Computed values

* CuAu4Si [P-1]: r2SCAN meta-GGA Vzz(Cu) 1.05 ×10²¹ V/m², EFG asymmetry (Cu) 0.91, absolute value of the nuclear quadrupole coupling constant of copper 5.60 MHz, position of the highest-frequency peak in the copper NQR spectrum 3.17 MHz, Vzz(Si) 1.54 ×10²¹ V/m², EFG asymmetry (Si) 0.96
* Si2Se [Cmcm]: r2SCAN+rVV10 shear modulus 27.2 GPa, Young's modulus 66.6 GPa, Poisson ratio 0.22, density 3.27 g/cm³, bulk modulus (K) 33.4 GPa, AU 2.6
* ZnInAlTeSe3 [#1]: r2SCAN+rVV10 stiffness matrix element C45 -0.5 GPa, stiffness matrix element C46 0.4 GPa, stiffness matrix element C56 1.3 GPa
* BiFeO4 [#65]: r2SCAN+U m*_DOS (electrons) 0.31 m_0, conduction-band effective DOS at 300 K 4.4e+18 per cm³, separation between the lowest conduction band and the next one of the same spin 1.99 eV, mh 1.6 m_0, mdh* 2.6 m_0, effective valence band density of states (300 K) 1e+20 per cm³
* Pb4I3Br5 [#156]: r2SCAN meta-GGA bandgap (r2SCAN, SOC not included) 2.60 eV
* CsRbF3 [#8]: r2SCAN meta-GGA magnitude of the VBM offset between spin channels 0.01 eV
* BiSiF7 [#4]: r2SCAN meta-GGA Vzz(Bi) -15.9 ×10²¹ V/m², EFG asymmetry (Bi) 0.99, absolute value of the nuclear quadrupole coupling constant of bismuth 162 MHz, position of the highest-frequency peak in the bismuth NQR spectrum 24.8 MHz, Vzz(Si) 0.25 ×10²¹ V/m², EFG asymmetry (Si) 0.27
* C11H14N2O2 [#15]: r2SCAN+rVV10 avg. Bader charge (C) 0.36 e, avg. Bader charge (H) 0.07 e, avg. Bader charge (O) -1.20 e, avg. Bader charge (N) -1.34 e
* Sr5Mg4Al [#123]: r2SCAN meta-GGA Im ε_inter at ħω = 3 eV 5.1, Im ε_inter at ħω = 5 eV 1.9
* CsYSiS4 [P21]: r2SCAN+rVV10 m*_DOS (electrons) 2.3 m_0, conduction-band effective DOS at 300 K 8.8e+19 per cm³, energy distance from the lowest conduction band to the next 0.37 eV, mh 2.3 m_0, mdh* 4.3 m_0, effective valence band density of states (300 K) 2.2e+20 per cm³
* SrCaIr4 [#216]: r2SCAN meta-GGA mean Bader atomic volume of strontium 15.6 Å3, mean Bader atomic volume of calcium 12.3 Å3, mean Bader atomic volume of iridium 20.7 Å3
* MnGa2Se2S2 [#1]: r2SCAN meta-GGA valence-band separation Ev1 − Ev2 within the VBM spin channel 0.15 eV
* Ba3Fe10SnO20 [#12]: r2SCAN+U Sn 5p orbital occupancy per atom 0.9, mean energy of the filled tin 5p states measured from the valence band edge -4.00 eV, O 2p orbital occupancy per atom 5.2, mean energy of the filled oxygen 2p states measured from the valence band edge -2.44 eV
* Ca6Pt3Ag [#11]: r2SCAN meta-GGA DOS(EF) 0.47 per eV per atom
* CuNiRhO4 [#74]: r2SCAN+U avg. Bader charge (Cu) 1.14 e, avg. Bader charge (Ni) 1.36 e, avg. Bader charge (Rh) 1.58 e, avg. Bader charge (O) -1.02 e
* CaIrSi3 [#107]: r2SCAN meta-GGA electronic density of states N(EF) with SO coupling 0.38 per eV per atom, cohesion energy calculated with SO coupling 5.14 eV per atom
* ScPt3Ga2 [#194]: r2SCAN meta-GGA (remark: metallic, and in good metals electrons carry most of the heat) K/G 2.63, longitudinal sound velocity 4.41 km s⁻¹, transverse acoustic velocity 2.22 km s⁻¹, average speed of sound 2.49 km s⁻¹, Debye temperature 294 K, theoretical minimum κL 0.77 W/m·K
* BaNiSi [#129]: r2SCAN+rVV10 DOS(EF) 0.52 per eV per atom
* MgCdS2 [P-4m2]: GW (G₀W₀@r2SCAN) calculated VBM–CBM gap 3.75 eV
* FePaAsO5 [C2/c]: HSE06 hybrid DFT calculated direct band gap 3.18 eV, calculated band gap including spin-orbit coupling 3.06 eV
* BaZnPF [P4/nmm]: HSE06 hybrid DFT calculated direct band gap 1.22 eV, calculated band gap including spin-orbit coupling 1.20 eV
* K2Be2O3 [#14]: HSE06 hybrid DFT calculated direct band gap 5.30 eV, calculated band gap including spin-orbit coupling 5.10 eV
* Li2Cd2TeO6 [C2/m]: r2SCAN meta-GGA ΔHf -1.51 eV per atom
* La12Y3In [P4/mmm]: r2SCAN meta-GGA bulk modulus K 28 GPa